Computed values

VIr6Rh (space group P4/mmm), W_V, 1 out of 4
functional: vdW-DF-C09
remark: doubtful: it includes the strain energy of another functional's geometry
energy of substitution: 0.61 eV